Computed values

Formula & Case & Method & Remark & Shift of the defect formation energy on -1.5% hydrostatic volume change, q = +1, Fermi level pinned at the valence band maximum [meV] & Shift of the defect formation energy on +1.5% hydrostatic volume change, q = +1, Fermi level pinned at the valence band maximum [meV] & Formation energy at -2% (001) biaxial strain relative to the unstrained crystal, charge state +1, Fermi level at the valence band maximum [meV] & Formation energy at +2% (001) biaxial strain relative to the unstrained crystal, charge state +1, Fermi level at the valence band maximum [meV] & ΔE^f (q = +1, E$_{F}$ = E$_{v}$, σ ∥ [100], ε = -1%) [meV] & ΔE^f (q = +1, E$_{F}$ = E$_{v}$, σ ∥ [100], ε = +1%) [meV] \\
\hline
monoclinic ZrO$_{2}$ & $\mathrm{H_{i}}$, ground-state structure at each charge state q & HSE06 hybrid DFT & not checked against measurements & 2 & -30 & 38 & -65 & -24 & 16 \\